Computed values

formula & space group & system & method & remark & result \\
\hline
tetragonal germania & - & platinum at an interstitial site, at the energy minimum of the migration path & r2SCAN & not checked against measurements & lowest diagonal component of the elastic dipole tensor in its principal axes, for charge state +2 and a Fermi level at the valence band edge (positive if it swells the crystal) 32.6 eV; elastic dipole tensor, middle principal component, q = +2, EF at VBM, positive if the defect expands the lattice 36.3 eV; largest eigenvalue of the defect force-dipole tensor at charge +2, with the Fermi level at the valence band edge (positive when the defect expands the lattice) 47.0 eV \\
hexagonal lanthana & P-3m1 & complex formed by an aluminum-on-lanthanum substitution and a nitrogen-on-oxygen substitution, most stable configuration of each charge state & DD-r2SCAN & the supercell may bias an open shell's anisotropy; not checked against measurements & lowest diagonal component of the elastic dipole tensor in its principal axes, for charge state +4 and a Fermi level at the valence band edge (positive if it swells the crystal) -0.1 eV; elastic dipole tensor, middle principal component, q = +4, EF at VBM, positive if the defect expands the lattice 4.6 eV; largest eigenvalue of the defect force-dipole tensor at charge +4, with the Fermi level at the valence band edge (positive when the defect expands the lattice) 14.0 eV \\
alpha-Al2O3 & R-3c & Zn on Al's site next to interstitial H, in its lowest form at each charge & r2SCAN & not checked against measurements & lowest principal elastic dipole moment at charge 0 (positive sign: defect expands the lattice) 6.9 eV; intermediate eigenvalue of the elastic dipole tensor in charge state 0 (positive for lattice expansion) 12.6 eV; P1 in the 0 charge state (elastic dipole principal values ordered P1 ≥ P2 ≥ P3, positive for dilatation of the crystal) 15.4 eV \\
carbon (C) & Fd-3m & complex formed by a substitutional magnesium dopant and a substitutional nitrogen dopant, most stable configuration of each charge state & DD-r2SCAN & - & lowest principal elastic dipole moment at charge 0 (positive sign: defect expands the lattice) 23.7 eV; intermediate eigenvalue of the elastic dipole tensor in charge state 0 (positive for lattice expansion) 31.4 eV; P1 in the 0 charge state (elastic dipole principal values ordered P1 ≥ P2 ≥ P3, positive for dilatation of the crystal) 31.9 eV \\
diamond cubic Si & Fd-3m & Au on Si's site next to In on Si's site, in its lowest form at each charge & r2SCAN & - & lowest diagonal component of the elastic dipole tensor in its principal axes, for charge state -1 and a Fermi level at the valence band edge (positive if it swells the crystal) -0.7 eV; elastic dipole tensor, middle principal component, q = -1, EF at VBM, positive if the defect expands the lattice 8.7 eV; largest eigenvalue of the defect force-dipole tensor at charge -1, with the Fermi level at the valence band edge (positive when the defect expands the lattice) 17.1 eV \\
cubic yttria & - & complex formed by an aluminum-on-yttrium substitution and an oxygen self-interstitial, most stable configuration of each charge state & DD-r2SCAN & not checked against measurements & lowest principal elastic dipole moment at charge 0 (positive sign: defect expands the lattice) -9.9 eV; intermediate eigenvalue of the elastic dipole tensor in charge state 0 (positive for lattice expansion) -8.4 eV; P1 in the 0 charge state (elastic dipole principal values ordered P1 ≥ P2 ≥ P3, positive for dilatation of the crystal) -3.8 eV \\
4H-silicon carbide & P63mc & complex formed by a boron-on-silicon substitution and a scandium-on-silicon substitution, most stable configuration of each charge state & HSE06 & not checked against measurements & lowest diagonal component of the elastic dipole tensor in its principal axes, for charge state -1 and a Fermi level at the valence band edge (positive if it swells the crystal) 0.5 eV; elastic dipole tensor, middle principal component, q = -1, EF at VBM, positive if the defect expands the lattice 4.6 eV; largest eigenvalue of the defect force-dipole tensor at charge -1, with the Fermi level at the valence band edge (positive when the defect expands the lattice) 5.4 eV \\
wurtzite AlN & P63mc & S on N's site next to interstitial N, in its lowest form at each charge & HSE06 & the pair may not be bound; not checked against measurements & lowest diagonal component of the elastic dipole tensor in its principal axes, for charge state +1 and a Fermi level at the valence band edge (positive if it swells the crystal) 17.8 eV; elastic dipole tensor, middle principal component, q = +1, EF at VBM, positive if the defect expands the lattice 24.7 eV; largest eigenvalue of the defect force-dipole tensor at charge +1, with the Fermi level at the valence band edge (positive when the defect expands the lattice) 28.0 eV \\
rhombohedral perovskite LAO & - & arsenic at an interstitial site, at the energy minimum of the migration path & r2SCAN & rough, as the host's stress is far from linear; not checked against measurements & lowest diagonal component of the elastic dipole tensor in its principal axes, for charge state +3 and a Fermi level at the valence band edge (positive if it swells the crystal) 23.4 eV; elastic dipole tensor, middle principal component, q = +3, EF at VBM, positive if the defect expands the lattice 24.3 eV; largest eigenvalue of the defect force-dipole tensor at charge +3, with the Fermi level at the valence band edge (positive when the defect expands the lattice) 50.5 eV \\
monoclinic HfO2 & P21/c & Nb on Hf's site next to interstitial H, in its lowest form at each charge & HSE06 & the supercell may bias an open shell's anisotropy; not checked against measurements & lowest diagonal component of the elastic dipole tensor in its principal axes, for charge state +1 and a Fermi level at the valence band edge (positive if it swells the crystal) -4.0 eV; elastic dipole tensor, middle principal component, q = +1, EF at VBM, positive if the defect expands the lattice -1.4 eV; largest eigenvalue of the defect force-dipole tensor at charge +1, with the Fermi level at the valence band edge (positive when the defect expands the lattice) 2.5 eV \\
zinc-blende ZnS & F-43m & interstitial In, in the lowest form on its migration path & r2SCAN & a rival form or path lies close; not checked against measurements & lowest diagonal component of the elastic dipole tensor in its principal axes, for charge state +1 and a Fermi level at the valence band edge (positive if it swells the crystal) 10.9 eV; elastic dipole tensor, middle principal component, q = +1, EF at VBM, positive if the defect expands the lattice 18.7 eV; largest eigenvalue of the defect force-dipole tensor at charge +1, with the Fermi level at the valence band edge (positive when the defect expands the lattice) 18.7 eV \\
β-silicon nitride & P63/m & complex formed by a germanium-on-silicon substitution and a nitrogen monovacancy, most stable configuration of each charge state & HSE06 & not checked against measurements & lowest diagonal component of the elastic dipole tensor in its principal axes, for charge state +1 and a Fermi level at the valence band edge (positive if it swells the crystal) -8.5 eV; elastic dipole tensor, middle principal component, q = +1, EF at VBM, positive if the defect expands the lattice 1.1 eV; largest eigenvalue of the defect force-dipole tensor at charge +1, with the Fermi level at the valence band edge (positive when the defect expands the lattice) 15.0 eV \\
BN & F-43m & S on N's site next to a vacancy of N, in the lowest form on its migration path & r2SCAN & the pair may not be bound; not checked against measurements & lowest diagonal component of the elastic dipole tensor in its principal axes, for charge state +2 and a Fermi level at the valence band edge (positive if it swells the crystal) 11.4 eV; elastic dipole tensor, middle principal component, q = +2, EF at VBM, positive if the defect expands the lattice 25.2 eV; largest eigenvalue of the defect force-dipole tensor at charge +2, with the Fermi level at the valence band edge (positive when the defect expands the lattice) 27.1 eV \\
monoclinic ZrO2 & P21/c & F on O's site next to Nb on Zr's site, in its lowest form at each charge & r2SCAN & the pair may not be bound; not checked against measurements & lowest diagonal component of the elastic dipole tensor in its principal axes, for charge state +2 and a Fermi level at the valence band edge (positive if it swells the crystal) -10.9 eV; elastic dipole tensor, middle principal component, q = +2, EF at VBM, positive if the defect expands the lattice -1.4 eV; largest eigenvalue of the defect force-dipole tensor at charge +2, with the Fermi level at the valence band edge (positive when the defect expands the lattice) -0.3 eV \\
gallium(III) arsenide (GaAs) & - & complex formed by a magnesium-on-gallium substitution and an arsenic monovacancy, most stable configuration of each charge state & DD-r2SCAN & the spin is unsure & lowest diagonal component of the elastic dipole tensor in its principal axes, for charge state -2 and a Fermi level at the valence band edge (positive if it swells the crystal) -14.9 eV; elastic dipole tensor, middle principal component, q = -2, EF at VBM, positive if the defect expands the lattice -12.1 eV; largest eigenvalue of the defect force-dipole tensor at charge -2, with the Fermi level at the valence band edge (positive when the defect expands the lattice) 0.2 eV \\
beta-gallium(III) oxide & - & complex formed by an iron-on-gallium substitution and a lithium-on-gallium substitution, most stable configuration of each charge state & DD-r2SCAN & the supercell may bias an open shell's anisotropy; not checked against measurements & lowest diagonal component of the elastic dipole tensor in its principal axes, for charge state -2 and a Fermi level at the valence band edge (positive if it swells the crystal) 5.7 eV; elastic dipole tensor, middle principal component, q = -2, EF at VBM, positive if the defect expands the lattice 6.3 eV; largest eigenvalue of the defect force-dipole tensor at charge -2, with the Fermi level at the valence band edge (positive when the defect expands the lattice) 7.6 eV \\